Calculated properties

Calculations on a 2D sheet of AlGaS3 in Cmc21, no. 36 (number of layers: 1) with r2SCAN yield a hole mass (harmonic mean over directions) of 2.934 m_e. With mBEEF, we obtain for a rhenium-for-gold substitution (Re_Au) in Au2Nb in P6/mmm, no. 191 (16.7% Re doping) a density of states within about 0.4 eV of the Fermi level of 0.741 states/eV per atom. Calculations on a neutral bismuth vacancy (V_Bi) in PdBi2 in Fm-3m, no. 225 (calculated in a cell of 24 atoms) with SCAN yield a density of states within about 0.4 eV of the Fermi level of 0.443 states/eV per atom. Calculations on a scandium-for-lanthanum substitution (Sc_La) in FeLa in R-3m, no. 166 (site fraction 1/14) with HSE06 yield a density of states within about 0.4 eV of the Fermi level of 0.728 states/eV per atom, a spin polarisation near the Fermi level of -19.10 %, a net spin moment of the cell of 26.39 μB and a largest spin moment on one atom of 2.739 μB. With LDA, we obtain for a 2D sheet of ordered GeSe0.5Te0.5 in Pmc21, no. 26 (number of layers: 1) an ionization potential of 4.62 eV. With r2SCAN, we obtain for a cadmium-for-gallium substitution (Cd_Ga) in AlGaRu4Sc2 in P4/mmm, no. 123 (site fraction 1/4) a lattice constant a of 4.388 Å, a lattice constant c of 6.213 Å, a mean distance from the doped site to its 8 nearest neighbours of 2.768 Å and a change in volume per atom of 1.288 %. Calculations on a (11-20)-oriented surface of CoFe2Mn2 in R3m, no. 160 (film thickness 3.6 Å) with PBEsol (remark: doubtful) yield a net moment of 1.08 μB per atom. Calculations on bcc Fe with PBEsol+DMFT yield a largest lasting moment of a d shell in the paramagnet of 1.921 μB and a largest instantaneous moment of a d shell of 2.429 μB. With r2SCAN, we obtain for a neutral Co vacancy (site 2 of 2) in IrRhCo2 in I-4m2 (36-atom cell, from the pure elements) a defect formation energy of 1.63 eV. Calculations on RuMn5Nb6 in Immm, no. 71 with HSE06 (remark: doubtful: it includes the strain energy of another functional's geometry) yield an energy of formation of 0.36 eV per atom. With PBEsol, we obtain for Mo2SSe2Te in Cm, no. 8 a mean electron mass of 0.59 electron masses. Calculations on Co8Rh in I4/mmm, no. 139 with PBEsol yield an energy of formation of 0.04 eV per atom.